Simulation summary

Q: What does PET-OMat-S (machine-learned potential) give for antifluorite Mg2Pb (+1% strain applied along the [110] axis)?
A: The lowest optical-branch frequency at the BZ center (negative for an imaginary mode) is 157.5 cm⁻¹.

Task: estimate the DFT (PBEsol) result for ZrNbCN (R3m).
Answer: volume per atom 11.4 Å3/atom

Q: What does DFT (PBE) give for PbSn3Se8 (Cmmm)?
A: The DOS within ~0.4 eV of E_F is 0.484 states/eV per atom.

Task: estimate the vdW-DF result for TiOS (P3m1).
Answer: volume per atom 16.6 Å3/atom

Task: estimate the PBE+D3(BJ) result for ordered WS1.5Te0.5 (Imm2).
Answer: calculated minimum direct band gap 0.768 eV

Q: What does MACE-MPA-0+D3(BJ) (machine-learned potential) give for TiSiO4 (Cmmm) ((001) biaxial strain, ε = -1%)?
A: The total energy per atom referenced to zero strain is 2.622 meV atom⁻¹ and the average in-plane normal stress (+ tensile, − compressive) is -4.694 GPa.

Task: estimate the DFT-LDA result for CuSnO3 (R32) (remark: doubtful: it includes the strain energy of another functional's geometry).
Answer: formation enthalpy -1.40 eV atom⁻¹

Q: What does DFT-LDA give for BiRuO3 (R3c) ((0001) biaxial strain, ε = -1.6%)?
A: The volume per atom is 11.5 Å3/atom.

Task: estimate the r2SCAN meta-GGA result for Sr2OCl2 (Cmmm) (fixed Ba2OCl2 cell) (remark: doubtful).
Answer: hole effective mass m_h* harmonically averaged over directions 2.764 m_0

Q: What does MACE-MPA-0+D3(BJ) (machine-learned potential) give for ordered In0.5Ga0.5S0.5Se0.5 (P-6m2) (external pressure of 2 GPa)?
A: The volume per atom is 24.4 Å3/atom.

Task: estimate the MS2 result for ordered In0.25Ga0.25Al0.5As0.25P0.5Sb0.25 (Pm) (applied [001]–[010] shear of +2.25%).
Answer: hole effective mass m_h* harmonically averaged over directions 0.230 m_0

Q: What does DFT (PBE) give for CuAlCr4S8 (F-43m)?
A: The volume per atom is 17.7 Å3/atom.

Task: estimate the AM05 result for CuNi7C2 (P4/mmm) (remark: doubtful: it includes the strain energy of another functional's geometry).
Answer: formation enthalpy 0.26 eV atom⁻¹

Q: What does MACE-MPA-0 (machine-learned potential) give for ordered CoGe0.5Si0.5 (P21) (applied [001]–[010] shear of +3%)?
A: The total energy per atom referenced to zero strain is 3.584 meV atom⁻¹ and the stress in shear is 3.313 GPa.

Q: What does DFT-LDA give for FeNiB2 (Pmn21) (-1% biaxial strain in the (001) plane)?
A: The volume per atom is 7.4 Å3/atom.

Q: What does r2SCAN meta-GGA give for Si4GeC3 (P-43m) (+2% strain applied along the [111] axis)?
A: The volume per atom is 12.9 Å3/atom.

Q: What does DFT (PBE) give for GaAlP2 (P3m1) (-0.8% uniaxial strain along [0001])?
A: The hole effective mass m_h* harmonically averaged over directions is 0.338 m_0.

Task: estimate the vdW-DF-C09 result for HfTiN (Cmmm) ((001) biaxial strain, ε = +3%).
Answer: DOS within ~0.2 eV of E_F 0.465 states/eV per atom

Task: estimate the DFT (PBE) result for Sr6Ru2ZnO12 (C2/m) (at 9 GPa).
Answer: cell parameter a 16.26 Å, lattice constant b 5.420 Å, c-axis lattice parameter 6.833 Å, ρ_calc 5.919 g/cm³, nearest-neighbor distance averaged over all atoms 2.077 Å and minimum first-shell coordination distance d_min of Ru 1.874 Å

Q: What does DFT (PBEsol) give for HfCr (P-6m2)?
A: The volume per atom is 17.2 Å3/atom.

Task: estimate the DFT (PBE) result for TaMo3 (I4/mmm).
Answer: volume per atom 16.3 Å3/atom

Task: estimate the DFT-LDA result for PdPt3Te4 (Cm).
Answer: DOS within ~0.2 eV of E_F 0.515 states/eV per atom

Task: estimate the DFT (PBEsol) result for MgCo2O3 (P3m1) (external pressure of 16 GPa).
Answer: net magnetic moment μ 0.85 μ_B/atom

Task: estimate the DFT (PBEsol) result for ZnBi2GeO6 (R3) (fixed ZnBi2SnO6 cell).
Answer: calculated minimum direct band gap 3.123 eV